Calculated properties

- CdHe2HfF6 in Fm-3m, cubic: r²SCAN E_f -2.8 eV/atom
- ordered BeCd0.5Zn0.5Te2 in P3m1, trigonal: r2SCAN+D3(BJ) E_f -0.4 eV/atom
- Ag2ScGaSSe3 in P1: rev-vdW-DF2 (remark: doubtful: it includes the strain energy of another functional's geometry) E_f -0.7 eV/atom
- CdIn2PbAs4 in I-42m, tetragonal: PET-OMAD-S (machine-learned potential) E_f -0.1 eV/atom